DFT results

crystal & symmetry & system & method & remark & net magnetization [Bohr magnetons per atom] \\
\hline
U2O2Te & No. 139 & - & PBEsol+SOC & - & 1.0 \\
RuCoCu & No. 164 & (10-10) surface, 4.5-Å-thick slab & DFT-PBEsol & - & 0.5 \\
FeRh3Al2 & P4/mmm & - & DFT-r2SCAN & - & 0.7 \\
Co3Si & I4/mmm & - & r²SCAN-L & - & 0.7 \\
Rb2RhF6 & No. 164 & (11-20) surface, 8.8-Å-thick slab & WC & - & 0.1 \\
Hf3Mn2Ag & No. 123 & (110) surface, 8.8-Å-thick slab & v2-sregTM & - & 0.3 \\
ZrCoC & No. 189 & - & DFT-HSE06 & - & 0.5 \\
PdNiCu & No. 107 & - & DFT-HSE06 & doubtful: the cells may be in different spin or electronic states, so their differences needn't come from the stated change & 0.5 \\
MnFe6Al5 & No. 65 & (010) surface, 6.0-Å-thick slab & DFT-r2SCAN & - & 1.4 \\
DySBr & No. 59 & sheet, 2-layer stack & rVV10 & - & 1.7 \\
NiV2O6 & No. 38 & (010) surface, 8.0-Å-thick slab & DFT-PBEsol & - & 0.1 \\
La2RuFeSi4 & No. 38 & (010) surface, 6.3-Å-thick slab & DFT-r2SCAN & - & 0.4 \\